First-principles data

r²SCAN+rVV10 with HSE06 band edges gives Re on Mo's site in 2H-MoS2 in P63/mmc a number of unpaired electrons per defect of charge +1 of 0.00, a number of unpaired electrons per defect of charge 0 of 1 and a number of unpaired electrons per defect of charge -1 of 0.00.
r²SCAN with HSE06 band edges gives a F substitutional on S (F_S) in Sr(SCN)2 in C2/c a number of unpaired electrons per defect of charge +1 of 0.00, a number of unpaired electrons per defect of charge 0 of 1 and a number of unpaired electrons per defect of charge -1 of 0.00.
r²SCAN with HSE06 band edges gives a Li substitutional on Sr (Li_Sr) in SrAs2O6 in P-31m a number of unpaired electrons per defect of charge +1 of 0.00, a number of unpaired electrons per defect of charge 0 of 1 and a number of unpaired electrons per defect of charge -1 of 0.00.
r²SCAN+rVV10 with HSE06 band edges gives a Sb-on-In antisite (Sb_In) in ordered In0.5Al0.5Sb in R3m a number of unpaired electrons per defect of charge +2 of 0.00, a number of unpaired electrons per defect of charge +1 of 1 and a number of unpaired electrons per defect of charge 0 of 0.00.
r²SCAN with HSE06 band edges predicts that an Al substitutional on Ge (Al_Ge) in ordered Sn0.5Ge0.5O2 in Cmmm (remark: further charges may be stable) has a number of unpaired electrons per defect of charge 0 of 1 and a number of unpaired electrons per defect of charge -1 of 0.00.
r²SCAN with HSE06 band edges predicts that a Cl substitutional on O (Cl_O) in wolframite-type InVO4 in P2/c (on the 4g position, fractional coordinates 0.25, 0.12, 0.61) (remark: further charges may be stable) has a number of unpaired electrons per defect of charge +1 of 0.00 and a number of unpaired electrons per defect of charge 0 of 1.
r²SCAN with HSE06 band edges predicts that a Mg substitutional on Li (Mg_Li) in LiSi2N3 in Cmc2_1 has a number of unpaired electrons per defect of charge +1 of 0.00, a number of unpaired electrons per defect of charge 0 of 1 and a number of unpaired electrons per defect of charge -1 of 0.00.
r²SCAN with HSE06 band edges predicts that Ca vacancy in Ca4P6O19 in P-1 (site 2i at 0.19 0.01 0.63) (remark: further charges may be stable) has a number of unpaired electrons per defect of charge 0 of 0.00, a number of unpaired electrons per defect of charge -1 of 1 and a number of unpaired electrons per defect of charge -2 of 0.00.
r²SCAN with HSE06 band edges predicts that a Bi-on-Cu antisite (Bi_Cu) in BiCuW2O8 in P-1 (remark: further charges may be stable) has a number of unpaired electrons per defect of charge +2 of 0.00, a number of unpaired electrons per defect of charge +1 of 1 and a number of unpaired electrons per defect of charge 0 of 0.00.
r²SCAN with HSE06 band edges predicts that C on N's site in BaHfN2 in P4/nmm (site 2a at 0.75 0.25 0) (remark: further charges may be stable) has a number of unpaired electrons per defect of charge 0 of 1 and a number of unpaired electrons per defect of charge -1 of 0.00.
r²SCAN with HSE06 band edges predicts that a Si-site vacancy (V_Si) in gittinsite (CaZrSi2O7) has a number of unpaired electrons per defect of charge -4 of 0.00.
r²SCAN+rVV10 with HSE06 band edges predicts that Te vacancy in Ba2CaTe3 in P-3m1 (site 2d at 1/3 2/3 0.86) (remark: further charges may be stable) has a number of unpaired electrons per defect of charge +2 of 0.00, a number of unpaired electrons per defect of charge +1 of 1 and a number of unpaired electrons per defect of charge 0 of 0.00.